Compound & Symmetry & System & Method & Remark & Result \\
\hline
ordered AlAs0.8Sb0.2 & I-4, no. 82 & +1.6% uniaxial strain along [001] & DFT-r2SCAN & - & minimum optical phonon frequency ω_min at the Γ point (imaginary modes negative) 106.3 cm^-1; κl,avg (300 K) 48.80 W/(m·K); phonon thermal conductivity perpendicular to the c-axis at 300 K 48.59 W/(m·K); c-axis κ_lat at 300 K 49.20 W/(m·K); lattice thermal conductivity (κxx + κyy + κzz)/3 at 300 K with one isotope per element 49.50 W/(m·K) \\
lithium sodium sulfate & I-4, no. 82 & - & MACE-MPA-0 (machine-learned potential) & - & minimum optical phonon frequency ω_min at the Γ point (imaginary modes negative) 106.7 cm^-1 \\
calcium peroxide & Pna2_1, no. 33 & - & PET-OMat-S+D3(BJ) (machine-learned potential) & - & average volume per atom 13 Å^3/atom \\
NbNi2Si2 & I4/mmm, no. 139 & - & DFT-HSE06 & - & bulk modulus B 212 GPa \\
Ta3W2Nb & P4/mmm & - & WC & - & density of states within about 0.2 eV of the Fermi energy 0.951 states/eV per atom \\
Au2Cu2Sn & I4mm, no. 107 & - & MACE-MPA-0 (machine-learned potential) & - & elastic tensor component C44 23.93 GPa; isotropic Poisson ratio (VRH) 0.445 \\
ordered Mo0.75W0.25 & Pm-3n, no. 223 & - & vdW-DF3-opt1 & - & density of states within about 0.4 eV of the Fermi energy 0.642 states/eV per atom \\
Sr2IrRuFe2Ge4 & C222, no. 21 & - & DFT-PBEsol & - & average volume per atom 18 Å^3/atom \\
KTlSeS & Ima2, no. 46 & - & DFT-r2SCAN & - & low-frequency dielectric constant 11 \\
fcc gold & - & +3% uniaxial strain along [001] & HISS & - & density of states within about 0.2 eV of the Fermi energy 0.222 states/eV per atom; average Fermi velocity 17.30 10⁵ m/s; E_strained − E_unstrained 2.248 meV/atom; stress along the uniaxial loading direction (positive for tension) 1.289 GPa \\
MgLu2GeO6 & R3, no. 146 & -2.4% biaxial strain in the (0001) plane & DFT-r2SCAN & - & out-of-plane strain normal to (0001) 2.164 % \\
MnFe2Co3 & P4/mmm, no. 123 & +2.4% biaxial strain in the (110) plane & r²SCAN+rVV10 & - & net magnetization 2.3 Bohr magnetons per atom \\
Pb2CdSe2Te & P-3m1 & - & DFT (LDA) & doubtful: the gap is so narrow that the bands may be inverted & average electron effective mass 0.20 mₑ \\
aluminum sulfide & C2/m, no. 12 & -1% biaxial strain in the (001) plane & rVV10 & without LO-TO splitting & highest-frequency Γ mode without LO–TO splitting 529 cm^-1 \\
ZrS3 & P21/m & - & PET-OMat-S+D3(BJ) (machine-learned potential) & - & average volume per atom 20 Å^3/atom \\
CoFe2Cu2 & P2/m & - & EAM (force field) & - & isotropic shear modulus μ (Hill approximation) 41.25 GPa; Young's modulus E in the Hill approximation 111.9 GPa; highest zone-center phonon frequency of the computed cell 284.4 cm^-1; isotropic Poisson ratio (VRH) 0.356; longitudinal wave velocity of the polycrystalline aggregate 4.684 km/s; transverse sound velocity vt of the polycrystalline aggregate 2.216 km/s \\
SnPbYI7 & Cm & - & rev-vdW-DF2 & - & formation enthalpy -1.3 eV atom⁻¹ \\
CaLaRu2Sn2 & P4mm & +1.5% biaxial strain in the (001) plane & HSE12s & - & density of states within about 0.2 eV of the Fermi energy 0.436 states/eV per atom; E_strained − E_unstrained 6.374 meV/atom; mean in-plane stress (negative in compression) 2.828 GPa \\
K4NiSb2S8 & P-1, no. 2 & - & r²SCAN+rVV10 & - & formation enthalpy -0.9 eV atom⁻¹ \\
CaMnF6 & R-3, no. 148 & +1.5% biaxial strain in the (0001) plane & DFT-r2SCAN & - & maximum atom-resolved spin moment 2.568 Bohr magnetons; E_strained − E_unstrained 0.303 meV/atom; mean in-plane stress (negative in compression) 0.216 GPa \\
CuSiO3 & Pmma & -3% uniaxial strain along [010] & rVV10 & not the ground state & net magnetization 0.2 Bohr magnetons per atom \\
Na2LiSb & P63/mmc & - & DFT-PBEsol & - & bulk modulus B 23 GPa \\
Pb4SSe2Te & R3m, no. 160 & -1.5% biaxial strain in the (11-20) plane & r²SCANh & - & computed bandgap energy 0.9 eV \\
Cs2CaSe2 & Ibam & - & DFT-r2SCAN & - & low-frequency dielectric constant 9 \\